Computed values

Crystal, Symmetry, Case, Functional, Remark, Result
tantalum disilicide, P6_222, "off-stoichiometric, +0.2 at.% Si", RPBE + transition-state theory with r²SCAN vibrations, the same calculation in r2SCAN missed its lab check on diffusion in compounds; a lower path may exist, activation energy for net-transport (non-tracer) diffusion of Ta in the basal plane at 300 °C 4.89 eV; log10 of the mass-transport (not tracer) diffusion coefficient of Ta in cm²/s at 100 °C in the basal plane -67.2; log10 of the mass-transport (not tracer) diffusion coefficient of Ta in cm²/s at 300 °C in the basal plane -44.6; log10 of the mass-transport (not tracer) diffusion coefficient of Ta in cm²/s at 400 °C in the basal plane -38.2
amorphous-phase InGaZnO4, -, hydroxyl's O at interstitial H (charge +1), DFT (r2SCAN), such values missed their lab check; a learned potential made the glass; some sites aren't minima in HSE06; some sites include a lasting rearrangement of the glass, ¹⁷O C_Q magnitude (mean of the 11 sites with 1 In and 2 Zn neighbors) 5.10 MHz
α-quartz silica, -, "Zr diffusing interstitially, path: the lowest for long-range travel along one line, charge +2", DFT (r2SCAN), the supercell may bias an open shell's anisotropy; not checked against measurements, "rate of change of the diffusion barrier with equibiaxial tensile strain in the (001) plane -47 meV/%; lower limit over orientations of the slope of hopping barrier versus tensile strain, uniaxial loading along [100] -45 meV/%; max. dE_m/dε over orientations (uniaxial stress ∥ [100], tensile ε > 0) 9 meV/%"
SiHCl3* → SiCl3* + H* on Mo(111), -, -, rev-vdW-DF2, this method missed its lab check; it probably has a faster way to split; the saddle is mainly another motion than the bond's breaking; further bonds break past the saddle, Ea from the adsorbed reactant 0.01 eV; saddle-point energy with respect to the gaseous reactant -0.70 eV
superlattice of alternating (100) layers of anatase TiO2 and SnO2, -, "1 and 1 cation planes in turn, stress-free, space group Pmma", HSE06 on r²SCAN+rVV10 geometries, not checked against measurements, calculated bandgap 3.65 eV
RuO2* → RuO* + O* on Ru(0001), -, -, rev-vdW-DF2, -, "breaking Ru-O bond distance at the TS 2.40 angstrom; ν_imag of the transition state (magnitude, slab frozen) 125 cm⁻¹; net QTAIM charge on the adsorbate in the transition state -1.31 e; zero-point energy contribution to the forward activation barrier -0.02 eV"
platinum, Fm-3m, "cleavage fracture on a (111) plane decorated with Ru_Pt substitutional defects, 3.72 Ru atoms/nm² (1 per 4 primitive surface cells), charge-neutral supercell, cleaved between atomic layers 2.27 Å apart", DFT (r2SCAN), "this method missed its lab check; a lower, probably false magnetic state was set aside", "change in relaxed cleavage energy per ruthenium atom (energy of segregation from the crystal to the cleaved surface, negative means embrittlement) 0.51 eV; relative change in relaxed work of separation with respect to the pure crystal 8.9 %"
zincblende gallium phosphide, F-43m, "phosphorus monovacancy (V_P), q = +3, no scattering by free electrons or holes", r²SCAN + T-matrix and Boltzmann transport, this method missed its lab check on dopants that give free carriers; the defect's scattering is probably a little low; a lower structure may have been missed; this charge state may not be the stable one, "κL at room temperature with 1 × 10¹⁷ defects/cm³ 103 W/(m·K); κph (T = 300 K, n_def = 1 × 10¹⁸ cm⁻³) 94.4 W/(m·K); phonon contribution to the thermal conductivity at room temperature with 1 × 10¹⁹ defects per cm³ 61.9 W/(m·K); kph (300 K, defect conc. 1e20 cm⁻³) 27.5 W/(m·K); phonon heat conductivity for 1 × 10²¹ defects per cubic centimeter at room temperature 9.74 W/(m·K)"
nitrogen substituting for oxygen in amorphous indium gallium zinc oxide (In:Ga:Zn = 5:1:6), -, "O site originally coordinated by three Zn at 1.94, 1.97 and 2.03 Å and one In at 2.10 Å", DD-PBE0, "a learned potential made the glass; not checked against measurements, and a related check on crystals missed; a single hole may be bound too weakly; one site in one model", U_eff -0.03 eV
the gas-phase dissociative electron attachment e⁻ + GaCl2(NEtMe) → GaCl(NEtMe) + Cl⁻, -, -, PBE0-D3(BJ)//ωB97X-D3(BJ), not checked against measurements, thermochemical threshold at 0 K 0.76 eV
"Pbcn SnO2 (110) slab model (α-PbO2 prototype, 3 cation layers, no substrate)", -, "Miller indices referred to a 4.7 × 5.7 × 5.2 Å cell, clean surface", one-shot HSE06 on r²SCAN+rVV10 orbitals and geometries, this method missed its lab check; the k-mesh can miss a band edge, ionization energy from the bulk VBM averaged over both surfaces 8.77 eV
aqueous-phase reaction C2H6O2 = C2H5O2⁻ + H⁺, -, "ligand, in any protonation state: ethylene glycol", PBE0-D3(BJ)/SMD//B3LYP-D4 with no outer waters and a literature proton hydration energy, the same calculation in ωB97M-V/SMD missed its lab check; the method's mean absolute error on like measurements is 3.8 log units, acidity constant pK_a at 25 °C 24.5
overlayer of O atoms on the mixed Mo/Si termination of tetragonal MoSi2(110), -, surface cell area 1.25 nm², r²SCAN+rVV10//rev-vdW-DF2, not checked against measurements, "mean reaction energy per adsorbate for forming the adlayer from O2(g), at 0.8 nm⁻² -3.51 eV; mean reaction energy per adsorbate for forming the adlayer from O2(g), at 2.4 nm⁻² -3.43 eV; mean reaction energy per adsorbate for forming the adlayer from O2(g), at 5.6 nm⁻² -3.43 eV; mean reaction energy per adsorbate for forming the adlayer from O2(g), at 11.2 nm⁻² -3.36 eV; mean reaction energy per adsorbate for forming the adlayer from O2(g), at 13.6 nm⁻² -3.33 eV; mean reaction energy per adsorbate for forming the adlayer from O2(g), at 16.8 nm⁻² -3.30 eV"
gas-phase dissociative ionization e⁻ + InMe2(SMe) → InMe2 + SMe⁺ + 2 e⁻, -, -, ωB97M-V//ωB97X-D3(BJ), not checked against measurements, thermochemical threshold at 0 K 12.33 eV
CoF adsorbed on Co(0001), -, -, r²SCAN+rVV10//rev-vdW-DF2, the same calculation in rev-vdW-DF2 missed its lab check, formation energy referenced to solid Co and gas-phase HF and H2 -0.11 eV
a Si vacancy near the interface of SiO2 on Si(001) under 1.5% biaxial tension, -, "7.6 Å into the Si from interface 1, at a site bonded to 4 Si", hybrid DFT (HSE06), one site in one model; shallow levels aren't counted, energetically favored charge state with EF at the VBM of silicon 1 e; thermodynamically stable charge state for EF at the Si CBM -1 e
Ru in place of one Si atom in the top plane of the Si-terminated MnP-type RhSi(011) surface, -, axes b < a < c, r²SCAN+rVV10 on rescaled rev-vdW-DF2 geometries, the same calculation in rev-vdW-DF2 missed its lab check on pure metals, "Ru_Si defect formation energy with chemical potentials from solid Ru and solid Si 3.46 eV; E_seg (vs. equivalent site 4.2 Å deep, negative when this site is preferred) -0.71 eV"
GaN(10-10) with each surface Ga terminated by one F and each surface N by one H, -, "etch step *NH + HF(g) → F (on 1 Ga) + *NH-H (HF splitting its H-F bond), 0.99 nm² surface cell", r²SCAN+rVV10, charges from the smooth valence density, summed Bader partial charge of the atoms supplied by the gas (transition state) -0.12 e; total QTAIM charge of the gas-derived atoms with the reaction products adsorbed -0.19 e
"bare, unpassivated (110) RuAl", -, "C atom (bonded to 3 H and C; one of 3 alike) of intact adsorbed tBuNH2, surface coverage 1.00 nm⁻²", PBEsol ΔSCF on r²SCAN+rVV10 geometries, "its lab check passed, but had no case like this", "C 1s binding energy (referenced to the Fermi level, calibrated to one measured line) 284.70 eV"
wurtzite zinc oxide, P6_3mc, "substitutional Cl impurity at the O site, Δμi = 0 for all elements, relative to the elemental phases", hybrid DFT (HSE06), not checked against measurements, "defect formation energy E^f for a mid-gap Fermi level 0.82 eV; preferred defect charge q with the electron chemical potential at mid-gap 1 e; E_f(q = +1, EF = E_VBM) -0.45 eV"
adsorbate-free W (110) facet, -, "surface W atom (bonded to 10 W, and to Cl of the adsorbate; 0.1 Å above the adsorbate-free surface's top heavy atom) beside intact adsorbed HCl, surface coverage 0.88 nm⁻²", PBEsol ΔSCF on r²SCAN+rVV10 geometries, "its lab check passed, but had no case like this; at best metastable, as a reacted form is lower", "W 4f7/2 binding energy (referenced to the Fermi level, calibrated to one measured line) 31.29 eV; XPS chemical shift of W 4f7/2 from the substrate component -0.10 eV"
"β-Ga2O3(010), hydroxylated, terminal OH 5.8 nm⁻², bridging OH 5.8 nm⁻²", -, "reaction O-H* + SnI4 → O-SnI3* + HI (first ligand exchange), 1.37 nm² surface cell", rev-vdW-DF2//r²SCAN+rVV10, r2SCAN+rVV10 missed its lab check on barriers; a higher saddle may lie on the way, "barrier height with respect to an intermediate 0.85 eV; ETS relative to separated reactants -0.24 eV; barrier for the back reaction out of an intermediate 0.74 eV; Ea,overall incl. desorption (largest energy increase from any state to a later one) 1.17 eV"
gaseous Y(SiH3)2, -, name: bis(silyl)yttrium, ωB97M-V//ωB97X-D3(BJ), not checked against measurements, electron affinity E(optimized neutral) − E(optimized anion) 1.53 eV
fcc Cu(001) / Ni-terminated CsCl-type NiAl(001) junction, -, "sequence from the lowest layer up, 5:4 near-coincidence of surface cells, strains within 0.7%, 27° rotation between one crystal's close-packed rows and the next's", r²SCAN + Landauer transport, this method missed its lab check on sharp joins of pure metals; an idealized interface; it has moments that may be an artifact, area-specific resistance 0.694 fΩ m²; average probability that an electron coming from the lower Cu is reflected 45.0 %; mean electron reflection probability for incidence from the upper NiAl 39.0 %; specific Landauer conductance (per unit area) 0.6052 ×10¹⁵ S/m²